DFT results

We ran HSE12+SOC on TiTa3Nb2Hf2C8 [P1, #1] (remark: doubtful: it includes the strain energy of another functional's geometry) and found that its energy of mixing from HfNbTi2C4 and HfNbTa2C4 in the C2/m structure is -10.68 meV/atom.

We ran HSE06 on Ti3TaNb2Hf2C8 [P1, #1] (remark: doubtful: it includes the strain energy of another functional's geometry) and found that its energy of mixing from HfNbTi2C4 and HfNbTa2C4 in the C2/m structure is -11.87 meV/atom.